Simulation summary

r2SCAN gives Yb$_{2}$ScTaO$_{6}$ (P2$_{1}$/c) a density of 9.11 g/cm³, an energy above competing phases of 13 meV/atom and a cohesive energy of 6.79 eV/atom.
As measured, TlSe (tetragonal, I4/mcm) has a density of 8.15 g/cm³. r2SCAN+rVV10 predicts that TlSe (thallium monoselenide) (R$\bar{3}$m) has a density of 7.57 g/cm³, an energy above competing phases of 135 meV/atom, a cohesive energy of 2.76 eV/atom and a states at Fermi level of 0.01 per eV per atom.
r2SCAN predicts that WReAl (P4mm) has a density of 14.76 g/cm³, an energy above competing phases of 94 meV/atom, a cohesive energy of 6.54 eV/atom and a states at Fermi level of 0.25 per eV per atom.
r2SCAN+rVV10 gives cubic perovskite caesium germanium iodide a density of 4.79 g/cm³, an energy above competing phases of 10 meV/atom and a cohesive energy of 2.76 eV/atom.
r2SCAN+rVV10 predicts that SrBiI (Imm2) has a density of 6.63 g/cm³, a cohesive energy of 3.33 eV/atom and a states at Fermi level of 0.071 per eV per atom.
In experiments on Li2S (Fm-3m), the density is 1.66 g/cm³ (given as specific gravity). In experiments on Li2S (antifluorite, Fm-3m), the cohesive energy is 250.8 kcal/mol, or 3.625 eV per atom. r2SCAN+rVV10 gives anticotunnite dilithium sulfide a density of 1.79 g/cm³, an energy above competing phases of 56 meV/atom and a cohesive energy of 3.56 eV/atom.
r2SCAN+rVV10 predicts that Sn$_{2}$SiO$_{4}$ (Cmcm) has a density of 4.60 g/cm³, an energy above competing phases of 60 meV/atom and a cohesive energy of 5.39 eV/atom.
PBEsol gives Li3Sc(BO3)2 (P-1) a density of 2.72 g/cm³.
Experiment gives CuFeSe2 (I-42d) a density of 5.45 g/cm³ (eskebornite, X-ray density). r2SCAN+rVV10 gives CuFeSe2 (I-42d) a density of 5.53 g/cm³ and a cohesive energy of 3.95 eV/atom.
r2SCAN+rVV10 gives BaCeAs$_{2}$ (P6$_{3}$/mmc) a density of 5.82 g/cm³, an energy above competing phases of 26 meV/atom and a cohesive energy of 4.66 eV/atom.
PBEsol predicts that MnOs (P4/mmm) has a density of 16.17 g/cm³ and a states at Fermi level of 0.87 per eV per atom.
Measurements on LiBF4 (orthorhombic) find a density of 1.967 g/cm³. r2SCAN predicts that LiBF4 (Cmcm) has a density of 2.59 g/cm³, an energy above competing phases of -80 meV/atom and a cohesive energy of 5.06 eV/atom.
r2SCAN gives AcNi4Ge (P-6m2) a density of 9.61 g/cm³, an energy above competing phases of 39 meV/atom, a cohesive energy of 4.65 eV/atom and a states at Fermi level of 0.45 per eV per atom.
r2SCAN gives TaIrSi (Pnma) a density of 15.14 g/cm³, an energy above competing phases of -172 meV/atom, a cohesive energy of 7.46 eV/atom and a states at Fermi level of 0.17 per eV per atom.
r2SCAN gives MgInBiH (P4/nmm) a density of 7.11 g/cm³, an energy above competing phases of 117 meV/atom, a cohesive energy of 2.26 eV/atom and a states at Fermi level of 0.27 per eV per atom.
r2SCAN predicts that BaCaP$_{2}$ (R$\bar{3}$m) has a density of 3.39 g/cm³, an energy above competing phases of 422 meV/atom, a cohesive energy of 3.56 eV/atom and a states at Fermi level of 0.62 per eV per atom.
r2SCAN predicts that NaLuHg$_{2}$O$_{4}$ (C2/m) has a density of 8.83 g/cm³, an energy above competing phases of -17 meV/atom and a cohesive energy of 3.96 eV/atom.
r2SCAN gives Ca$_{2}$AlNbO$_{6}$ (R$\bar{3}$) a density of 4.43 g/cm³, an energy above competing phases of 10 meV/atom and a cohesive energy of 6.40 eV/atom.
rev-vdW-DF2 predicts that BiThTe (P4/nmm) has a density of 10.12 g/cm³, an energy above competing phases of -32 meV/atom and a states at Fermi level of 0.52 per eV per atom.
r2SCAN+D3 predicts that GaCl (gallium(I) chloride) (Fm$\bar{3}$m) has a density of 3.03 g/cm³.
rev-vdW-DF2 gives SnICl (Pnma) a density of 4.97 g/cm³ and an energy above competing phases of -7 meV/atom.
r2SCAN predicts that CaLaMg$_{2}$ (Fm$\bar{3}$m) has a density of 3.00 g/cm³, an energy above competing phases of -7 meV/atom, a cohesive energy of 2.48 eV/atom and a states at Fermi level of 1.01 per eV per atom.
r2SCAN predicts that CaW$_{2}$O$_{6}$ (P4/mmm) has a density of 7.25 g/cm³, a cohesive energy of 6.44 eV/atom and a states at Fermi level of 0.27 per eV per atom.
r2SCAN gives Na$_{3}$Sn (Immm) a density of 2.83 g/cm³, an energy above competing phases of 36 meV/atom, a cohesive energy of 1.81 eV/atom and a states at Fermi level of 0.32 per eV per atom.
r2SCAN gives CaZn$_{2}$Si$_{2}$ (I4/mmm) a density of 4.22 g/cm³, a cohesive energy of 3.21 eV/atom and a states at Fermi level of 0.149 per eV per atom.
r2SCAN+rVV10 gives AuScS$_{2}$ (R$\bar{3}$m) a density of 5.68 g/cm³, an energy above competing phases of 36 meV/atom and a cohesive energy of 4.91 eV/atom.
In the lab, WO2I2 (monoclinic) shows a density of 6.39 g/cm³ (298 K). r2SCAN+rVV10 gives WO2I2 (C2/c) a density of 6.36 g/cm³, an energy above competing phases of -29 meV/atom and a cohesive energy of 4.75 eV/atom.
r2SCAN gives KSrNi2P2 (P-3m1) a density of 4.09 g/cm³, an energy above competing phases of 124 meV/atom, a cohesive energy of 3.78 eV/atom and a states at Fermi level of 0.67 per eV per atom.
r2SCAN+rVV10 gives Ba$_{2}$Ga$_{2}$Se (R$\bar{3}$m) a density of 5.23 g/cm³, an energy above competing phases of 22 meV/atom, a cohesive energy of 3.93 eV/atom and a states at Fermi level of 0.32 per eV per atom.
In experiments on KCu3S2 (CsAg3S2 type, C2/m), the density is 4.46 g/cm³ (X-ray density, X-ray diffraction). r2SCAN+rVV10 predicts that KCu$_{3}$S$_{2}$ (P$\bar{3}$m1) has a density of 3.64 g/cm³, an energy above competing phases of 25 meV/atom and a cohesive energy of 3.81 eV/atom.
r2SCAN predicts that K$_{2}$Na$_{4}$S$_{3}$ (I4/mmm) has a density of 1.98 g/cm³, an energy above competing phases of 6 meV/atom and a cohesive energy of 2.93 eV/atom.
r2SCAN gives PdBe3 (I4/mmm) a density of 5.60 g/cm³, an energy above competing phases of 72 meV/atom and a states at Fermi level of 0.21 per eV per atom.